First-principles data

compound & symmetry & theory & result \\
\hline
Cu2GeSeS2 & Imm2 & r2SCAN & selenium 4p band centre (filled states only, Fermi level at zero) -4.52 eV; occupation n_3p per S atom 4.8; sulfur 3p band centre (filled states only, Fermi level at zero) -4.63 eV \\
Y$_{2}$MoCrC$_{3}$ & Cm & r2SCAN & carbon 2p band centre (filled states only, Fermi level at zero) -3.57 eV \\
Lu3As2Se & P-3m1 & r2SCAN & arsenic 4p band centre (filled states only, Fermi level at zero) -3.59 eV; occupation n_4p per Se atom 4.6; selenium 4p band centre (filled states only, Fermi level at zero) -5.22 eV \\
Sc4PbC2Bi & P-6m2 & r2SCAN & carbon 2p band centre (filled states only, Fermi level at zero) -2.32 eV; occupation n_6s per Bi atom 1.8; bismuth 6s band centre (filled states only, Fermi level at zero) -11.45 eV; occupation n_6p per Bi atom 3.6; bismuth 6p band centre (filled states only, Fermi level at zero) -3.22 eV \\
Y4Ga2C & I4/mmm & r2SCAN & carbon 2p band centre (filled states only, Fermi level at zero) -2.28 eV \\
Hf$_{2}$Zr$_{4}$Sn$_{3}$C$_{3}$ & C2/c & r2SCAN & tin 5p band centre (filled states only, Fermi level at zero) -3.15 eV; occupation n_2p per C atom 3.3; carbon 2p band centre (filled states only, Fermi level at zero) -3.64 eV \\
Tl$_{2}$MnSb$_{2}$S$_{6}$ & C2/m & r²SCAN+rVV10 & antimony 5s band centre (filled states only, Fermi level at zero) -8.80 eV; occupation n_5p per Sb atom 2.3; occupation n_3p per S atom 4.6; sulfur 3p band centre (filled states only, Fermi level at zero) -3.23 eV \\
Y$_{2}$BiSb & I4$_{1}$/amd & r²SCAN+rVV10 & antimony 5s band centre (filled states only, Fermi level at zero) -9.23 eV; occupation n_5p per Sb atom 3.9; antimony 5p band centre (filled states only, Fermi level at zero) -2.36 eV \\